- SrBi5O9 (P1): r²SCAN+rVV10 net moment per magnetic atom with spins free to turn 0.00 μB
- Ni$_{2}$W$_{2}$O$_{9}$ (Cmc2$_{1}$): r²SCAN+U net moment per magnetic atom with spins free to turn 0.00 μB
- TlCu3O4 (Fm-3m): r²SCAN+U net moment per magnetic atom with spins free to turn 0.00 μB
- MnS (R$\bar{3}$m): r²SCAN+rVV10 net moment per magnetic atom with spins free to turn 0.00 μB
- Cu2O3 (R-3c): r²SCAN+U net moment per magnetic atom with spins free to turn 0.00 μB
- Mn2MoO6 (Cm): r²SCAN+U net moment per magnetic atom with spins free to turn 4.00 μB
- CaCu$_{4}$Mn$_{2}$O$_{8}$ (I4/mmm): r²SCAN+U net moment per magnetic atom with spins free to turn 0.67 μB
- Cu$_{5}$V$_{2}$O$_{10}$ (P$\bar{3}$m1): r²SCAN+U net moment per magnetic atom with spins free to turn 0.00 μB
- CuMg$_{2}$O$_{3}$ (Immm): r²SCAN+U net moment per magnetic atom with spins free to turn 0.00 μB
- Cu$_{3}$Re$_{2}$O$_{10}$ (P$\bar{1}$): r²SCAN+U+rVV10 net moment per magnetic atom with spins free to turn 0.00 μB
- Ti2OsO6 (Pmn21): r²SCAN+U net moment per magnetic atom with spins free to turn 0.00 μB
- SrCa$_{3}$Mg$_{2}$Ir$_{2}$O$_{12}$ (Pn$\bar{3}$): r2SCAN meta-GGA net moment per magnetic atom with spins free to turn 0.00 μB
- grattarolaite (Fe$_{3}$O$_{3}$(PO$_{4}$)) (R3m): r²SCAN+U net moment per magnetic atom with spins free to turn 0.00 μB
- TiV2O4 (Ama2): r²SCAN+U net moment per magnetic atom with spins free to turn 0.00 μB
- Li2CuFeRh4O9 (R3m): r²SCAN+U net moment per magnetic atom with spins free to turn 0.00 μB
- AgFeF$_{5}$ (C2/c): r²SCAN+U net moment per magnetic atom with spins free to turn 0.00 μB
- NaMoO$_{2}$ (R$\bar{3}$m): r²SCAN+U net moment per magnetic atom with spins free to turn 0.00 μB
- SrLaMnSbO$_{6}$ (Pc): r²SCAN+U net moment per magnetic atom with spins free to turn 0.00 μB
- LaFeO$_{3}$ (Cmcm): r2SCAN meta-GGA net moment per magnetic atom with spins free to turn 0.00 μB
- orthorhombic La$_{2}$CuO$_{4}$: r²SCAN+U net moment per magnetic atom with spins free to turn 0.00 μB
- Nb$_{2}$V$_{4}$O$_{9}$ (P3c1): r2SCAN meta-GGA net moment per magnetic atom with spins free to turn 0.00 μB
- MnPdF$_{4}$ (R$\bar{3}$): r²SCAN+U net moment per magnetic atom with spins free to turn 1.17 μB
- Mo$_{2}$TcO$_{8}$ (C2/m): r²SCAN+U net moment per magnetic atom with spins free to turn 0.00 μB
- SrLaCuRuO6 (Pc): r²SCAN+U net moment per magnetic atom with spins free to turn 0.00 μB
- La$_{2}$Re$_{2}$O$_{7}$ (Fd$\bar{3}$m): r2SCAN meta-GGA net moment per magnetic atom with spins free to turn 0.00 μB
- Cu$_{3}$Nb$_{2}$O$_{8}$ (P$\bar{1}$): r²SCAN+U net moment per magnetic atom with spins free to turn 0.00 μB
- KFeH$_{4}$P$_{4}$O$_{14}$ (P$\bar{1}$): r²SCAN+U+rVV10 net moment per magnetic atom with spins free to turn 0.00 μB
- PaMo3O10 (P6mm): r²SCAN+U net moment per magnetic atom with spins free to turn 1.00 μB
- Cu4FeGa3Rh2O11 (P3m1): r²SCAN+U net moment per magnetic atom with spins free to turn 0.00 μB
- LaTaTcO6 (C2/m): r2SCAN meta-GGA net moment per magnetic atom with spins free to turn 0.00 μB
- Ca$_{2}$Ru$_{2}$O$_{7}$ (Fd$\bar{3}$m): r2SCAN meta-GGA net moment per magnetic atom with spins free to turn 0.00 μB
- Cu5FeRh6O13 (P-6m2): r²SCAN+U net moment per magnetic atom with spins free to turn 0.00 μB